Formula  Space group  System  Functional  Remark  Result  measured
Pd6CoSi7  P4/mmm  -  PET-OMat-S (machine-learned potential)  without LO-TO splitting  highest zone-center phonon 367 cm⁻¹  -
LuCu7O12  Im-3  -  r2SCAN  -  density 7.157 g/cm³; mean distance to the nearest neighbour 1.913 Å; lattice constant a 7.222 Å; mean distance from the Lu site to its 12 nearest neighbours 2.521 Å  -
Li2V2Se3S  P3m1  -  PBEsol  without LO-TO splitting  highest zone-center phonon 432 cm⁻¹  -
V3Mo4  R-3  -  PET-OMAD-S (machine-learned potential)  -  elastic constant C44 82.51 GPa; Poisson's ratio (Hill average) 0.372; longitudinal speed of sound in a polycrystal 5.843 km/s; transverse speed of sound in a polycrystal 2.641 km/s; elastic Debye temperature 366.1 K  -
Sc2TiO  P63/mmc  +1% biaxial strain in the (0001) plane  rev-vdW-DF2+U  -  density of states within about 0.2 eV of the Fermi level 0.791 states/eV per atom  -
CdBr2  I-42d  -  PBEsol  -  computed smallest direct gap 2.561 eV  CdBr2 (R-3m): band gap 4.5 eV
Co13Fe3  Amm2  -  MEAM (force field)  without LO-TO splitting  highest zone-center phonon 298 cm⁻¹  -
SnPb5S3TeSe2  Cm  -  WC  doubtful: it includes the strain energy of another functional's geometry  formation energy -0.5 eV per atom  -
Cu2CrBr6  R3  using the Cu2CrCl6 cell parameters  r2SCAN+rVV10  -  magnetic moment 0.4 μB per atom  -
In5GaP6  P3m1  -2% biaxial strain in the (0001) plane  r2SCAN  -  computed band gap 1.0 eV  -
GaAl3P3Bi  R3m  -  r2SCAN  -  volume 23 Å³ per atom  -
NbMnGaC  P-6m2  -  MACE-MPA-0 (machine-learned potential)  -  bulk modulus 180 GPa  -